Ba3Sc2BiO9 in P-3m1, neutral scandium-on-barium antisite defect (site 1 of 2), 30-site supercell, all Δμ = 0 relative to the elemental phases; PET-OMAD-S (machine-learned potential); E_f -1.96 eV
ordered GeS0.25Se0.75 in P2_1/m, neutral sulfur-on-selenium antisite defect (site 2 of 3), 32-site supercell, all Δμ = 0 relative to the elemental phases; LAK (remark: doubtful: it includes the strain energy of another functional's geometry); E_f -0.37 eV
ordered ScSe0.5S0.5 in P6_3/mmc, neutral scandium vacancy, 32-site supercell, all Δμ = 0 relative to the elemental phases; HSE (remark: doubtful: it includes the strain energy of another functional's geometry); E_f 1.28 eV
YHfGe in P4/nmm, neutral Y-on-Hf antisite, 24-atom cell, from the pure elements; r²SCAN; E_f 0.46 eV
Sn2Ge3SiN8 in Imm2, neutral Sn vacancy, 28-atom cell, from the pure elements; GGA-PBEsol; E_f 6.64 eV
ordered Ge0.4Si0.6 in I4_1, neutral interstitial lithium atom, Ge-rich case, periodic cell with 40 atoms; optB88-vdW (remark: doubtful: it includes the strain energy of another functional's geometry); E_f 0.58 eV
TiPd3 in I4/mmm, neutral titanium vacancy, Pd-rich case, periodic cell with 32 atoms; MACE-MPA-0 (machine-learned potential); E_f 0.96 eV
Se in P2_12_12_1, neutral monovacancy (site 1 of 4), 32-site supercell, all Δμ = 0 relative to the elemental phases; rVV10; E_f 0.20 eV